First-principles data

LuRu (Pm-3m, #221) by DFT-r2SCAN (remark: with most of the surface rearranged) → elongation of the equilibrium shape 1, flatness of the equilibrium shape 1, share of the equilibrium shape on its main form of face 85 %, mean surface energy of the equilibrium shape 1.799 J/m², formation energy of a 5 nm particle -0.193 eV per atom, sphericity of the equilibrium shape 0.96
Ag2CdSnTe4 (I-42m, #121) by r2SCAN+rVV10 → elongation of the equilibrium shape 1, flatness of the equilibrium shape 1.29, mean surface energy of the equilibrium shape 0.39 J/m², formation energy of a 5 nm particle -0.118 eV per atom, sphericity of the equilibrium shape 0.94, share of the equilibrium shape on {001} 25.1 %